crystal, symmetry, theory, result
tetragonal B4P3Sb, I-42m, DFT-HSE06, lattice parameter a 4.693 angstrom; lattice constant c 9.356 angstrom; ρ 4.157 g cm⁻³; average nearest-neighbor distance 1.994 angstrom; average distance between Sb and its 4 nearest neighbours 2.201 angstrom
CdSn2ZnTe4, P-1, DFT-PBEsol, lattice parameter a 4.277 angstrom; unit-cell parameter b 7.394 angstrom; lattice constant c 7.435 angstrom; ρ 6.937 g cm⁻³; average nearest-neighbor distance 2.951 angstrom; average distance between Cd and its 6 nearest neighbours 3.007 angstrom
hexagonal CePt4B, P6/mmm, DFT-PBEsol, lattice parameter a 5.395 angstrom; lattice constant c 7.643 angstrom
rhombohedral LaPd4ZnAl2, R-3m, DFT-r2SCAN, lattice parameter a 4.268 angstrom; lattice constant c 26.75 angstrom